DFT results

DFT (PBE) gives a sheet of TiZrPTe2 (+4.8% uniaxial strain in its plane, at right angles to a shortest lattice vector) a work function Φ of 5.06 eV.
DFT (PBE) gives an atomically thin sheet of MoS₂ (biaxially strained in plane by -1%) a work function Φ of 5.73 eV.
r2SCAN meta-GGA predicts that a sheet of NbCoTe2 (-2% biaxial strain in its plane) has a work function Φ of 4.49 eV.
r2SCAN meta-GGA gives an atomically thin sheet of Zr₂SnHfTe₈ a work function Φ of 5.31 eV.
HSE06 hybrid DFT gives an atomically thin sheet of TiHfTe₆ (remark: doubtful: this k-mesh is coarse for a metal) a work function Φ of 5.31 eV.
LDA+SOC predicts that a sheet of GaSb has a work function Φ of 4.51 eV.
rVV10 predicts that a sheet of ZrSeTe has a work function Φ of 4.93 eV.
HSE06 hybrid DFT gives an atomically thin sheet of C (biaxially strained in plane by -1%) (remark: doubtful) a work function Φ of 4.18 eV.
RPBE gives a sheet of Mn2SeTe (remark: doubtful) a work function Φ of 4.45 eV.
PBEsol+SOC gives an atomically thin sheet of TiGePTe₂ (biaxially strained in plane by +1%) (remark: doubtful) a work function Φ of 4.99 eV.
PBEsol+D3(BJ) gives a sheet of Bi3P4 a work function Φ of 5.39 eV.
optB88-vdW gives an atomically thin sheet of TiHfTe₄ (remark: doubtful) a work function Φ of 4.96 eV.
DFT (PBE) gives a sheet of TaSe2 a work function Φ of 4.63 eV.
DFT (PBEsol) predicts that an atomically thin sheet of SnZrSe₂Te₂ (biaxially strained in plane by +1.5%) (remark: doubtful) has a work function Φ of 5.47 eV.
DFT (PBE) predicts that an atomically thin sheet of TiTa₃Se₈ has a work function Φ of 4.89 eV.
RPBE gives an atomically thin sheet of FeI₂ (biaxially strained in plane by +2.4%) a work function Φ of 4.90 eV.
optB88-vdW gives an atomically thin sheet of GeSc₂Te₄ (remark: doubtful) a work function Φ of 5.04 eV.
HSE06 hybrid DFT gives an atomically thin sheet of SnTiSSe₃ (uniaxial strain εxx = -1%, x ∥ shortest lattice vector) a work function Φ of 5.90 eV.
DFT-LDA gives a sheet of ZrTiTe4 (+2.4% biaxial strain in its plane) a work function Φ of 5.18 eV.
DFT (PBEsol) gives an atomically thin sheet of MoVS₄ (with the lattice vectors of NbMoS₄) a work function Φ of 6.08 eV.
r2SCAN meta-GGA gives an atomically thin sheet of ReWS₄ (uniaxial strain εyy = +2%, y in-plane and ⊥ shortest lattice vector) a work function Φ of 4.55 eV.
DFT-LDA gives an atomically thin sheet of Ge₂MoCrTe₆ (biaxially strained in plane by -2%) a work function Φ of 5.08 eV.
DFT (PBEsol) predicts that a sheet of VSe2 has a work function Φ of 5.06 eV.
vdW-DF gives a sheet of IrO2 (+0.5% biaxial strain in its plane) a work function Φ of 6.81 eV.
DFT (PBE) predicts that a sheet of CdO has a work function Φ of 4.29 eV.
DFT (PBEsol) gives a sheet of W2SSe3 (-0.5% biaxial strain in its plane) a work function Φ of 5.04 eV.
DFT (PBE) gives an atomically thin sheet of FeBr₂ a work function Φ of 5.13 eV.
DFT (PBE) gives an atomically thin sheet of TaWS₄ a work function Φ of 5.83 eV.
HSE06 hybrid DFT predicts that a sheet of LaTe3 (remark: doubtful: this k-mesh is coarse for a metal) has a work function Φ of 5.82 eV.
DFT (PBE) predicts that an atomically thin sheet of Y₂C₂IBr (ΔL/L0 = +3% along the in-plane direction orthogonal to a shortest lattice vector, other dimensions clamped) (remark: doubtful) has a work function Φ of 4.64 eV.
HSEsol gives an atomically thin sheet of GaNaSSe (remark: doubtful: this k-mesh is coarse for a metal) a work function Φ of 5.26 eV.
DFT (PBE) gives a sheet of MoReS4 (+0.75% biaxial strain in its plane) a work function Φ of 4.44 eV.